formula & system & method & remark & electric quadrupole coupling constant C_Q of the O-17 nucleus [MHz] & quadrupolar asymmetry parameter η_Q \\
\hline
InGaZnO₄ in the amorphous phase & O atom (bonded to 1 In and 2 Zn; 3.00 Å from the defect) at interstitial H (charge +1; as a hydroxyl; nearest metals Zn at 2.5 Å, Ga at 2.5 Å, In at 2.6 Å, In at 3.4 Å and In at 3.4 Å) & r²SCAN & such values missed their lab check; a learned potential made the glass & 4.53 & 0.12 \\